First-principles data

| formula | system | theory | remark | result |
|---|---|---|---|---|
| a-HfO2 (6.7 OH/nm²) | (cyclopentadienyl)tris(dimethylamido)hafnium adsorbed on a full inhibitor layer of HCOOH (bound by HCOOH + OH* → CHO2* + H2O; 6.7 per nm²), 1.19 nm² cell | rev-vdW-DF2//r2SCAN+rVV10 | not checked against measurements; one patch of a glass that a learned potential made | energy of molecular adsorption, with negative values meaning bound -0.89 eV |
| [Pt(CH3N5)(OH)(H2O)2]+ in water | square planar, singlet, ligand bound by 1 ring N, protonated at ring N; ligand, in any protonation state: 5-aminotetrazolate | B3LYP-D4/C-PCM with no outer waters | - | d(Pt–N_ring) 1.994 angstrom; bond length R(Pt–OH) 1.993 angstrom; shortest Pt–OH2 bond length 2.081 angstrom; longest Pt–OH2 bond length 2.104 angstrom |
| C dangling bond (backed by three Si) with added F near the interface of nitrided SiO2 on the polar faces of 4H-SiC | 1.0 Å into the 4H-SiC from interface 2, the C face, (000-1), of 4H-SiC against nitrided SiO2 | HISS | one site in one model; the site was built around H, so may be tight; a lower structure may be missing; not checked against measurements | passivation reaction energy Er w.r.t. F2 molecules, with the Fermi energy at the centre of the 4H-SiC band gap (negative values exothermic) -2.92 eV; passivation reaction energy (negative if exothermic) from HF, releasing 1/2 H2 (Fermi level at mid-gap of 4H-SiC) 0.12 eV |
| clean m-ZrO2(-111) | C atom (bonded to 2 H, N and C; one of 3 alike) of intact adsorbed Hf(NEtMe)4, coverage 0.75 per nm² | HSE06 ΔSCF on r2SCAN+rVV10 geometries | its lab check passed, but had no case like this | C 1s core-level binding energy (CLBE, from the surface's pre-adsorption vacuum level, aligned to one measured peak) 290.37 eV |
| substitutional F at the O site in amorphous In2O3 | mean over sites, Fermi level at the conduction band minimum, against ½F2 and ½O2 | DD-PBE0 | a learned potential made the glass; not checked against measurements; the sites that gave a value needn't be typical; some sites trap no further electrons; some of its traps are shallow in r2SCAN, and may ionise in a larger cell | E_f (q = -1) 0.65 eV |
| amorphous SiO2 with 4.1 OH per nm² | reaction O-H* + Hf(OiPr)4 → O-Hf(OiPr)3* + iPrOH (Hf(OiPr)4 = tetraisopropoxohafnium) at a full inhibitor layer of (dimethylamino)trimethylsilane (bound by SiMe3(NMe2) + H* → SiC3H9* + C2H7N; 2.8 per nm²), less one molecule per cell,, 1.45 nm² cell, gas at 10 Pa | transition-state theory on rev-vdW-DF2//r2SCAN+rVV10 | not checked against measurements; crowded by its periodic images; from a constrained structure, not a true saddle; one patch of a glass that a learned potential made; the slab has a lower form; with estimated vibrations | Arrhenius activation energy for reaction from the adsorbed state (250 °C) 0.22 eV; log10 of the first-order rate constant for reaction of the adsorbed species, in s⁻¹, at 250 °C 8.7 |
| OH⁻ formation from gaseous TeO(OH) by electron-induced ion-pair dissociation, leaving TeO⁺ | - | B2GP-PLYP-D3(BJ)//ωB97X-D3(BJ) | not checked against measurements | thermodynamic threshold (T = 0 K) 10.06 eV |
| gaseous (CH3)2CN | - | ωB97M-V//ωB97X-D3(BJ) | not checked against measurements | adiabatic electron affinity (AEA) 0.46 eV |
| gas-phase elimination of atomic fluorine from AlF3⁺ yielding AlF2⁺ | - | ωB97M-V//ωB97X-D3(BJ) | not checked against measurements; unsure, as CCSD(T) disagrees | energy of dissociation at 0 K 1.06 eV |
| gaseous TaH4 | name: tantalum tetrahydride | CCSD(T)//ωB97X-D3(BJ) | not checked against measurements | vertical ionisation energy (VIE) 7.84 eV; ionization energy (adiabatic) 7.85 eV; vertical electron affinity (VEA) 1.11 eV; adiabatic electron affinity (AEA) 1.27 eV; anion vertical detachment energy 1.37 eV |
| acac ligand loss from adsorbed Ru(acac)(CO)2 to give Ru(CO)2* and acac* on Ru(10-15) | acac: acetylacetonate | harmonic transition-state theory on rev-vdW-DF2 | this method missed its lab check on barriers; the barrier may be far too high, as the path may not begin at the reactant's lowest pose; DFT didn't follow the whole path | log10(k1/s⁻¹), forward step, T = 200 °C 4.5; log10(k1/s⁻¹), forward step, T = 300 °C 6.0; log10(k1/s⁻¹), forward step, T = 400 °C 7.1; log10 of the site-normalized backward rate constant in s⁻¹ at unit coverages, 300 °C 1.6 |
| TiN(111), with a full layer of O in the places of the next N, and H on one O in three | reaction O-H* + HfCl4 → O-HfCl3* + HCl (first ligand exchange), 0.93 nm² cell | r2SCAN+rVV10 | - | d(H–Cl) at the TS (bond formed) 1.35 angstrom; d(Hf–O) at the TS (bond formed) 2.92 angstrom; R(O-H) in the transition-state geometry, bond broken 1.56 angstrom; R(Hf-Cl) in the transition-state geometry, bond broken 2.79 angstrom; lower bound on the imaginary mode frequency at the first-order saddle point 110 1/cm |